Computed values

MACE-MPA-0 (machine-learned potential) predicts that AlFePdRh in Pmmm, #47 (remark: not the ground state) has a formation energy of -0.51 eV/atom.

SevenNet-l3i5 (machine-learned potential) gives Mg6WTeO12 in R-3 an elastic constant C44 of 68.27 GPa, a Poisson's ratio (Hill average) of 0.295, a longitudinal speed of sound in a polycrystal of 6.511 km/s, a transverse speed of sound in a polycrystal of 3.509 km/s and an elastic Debye temperature of 517.7 K.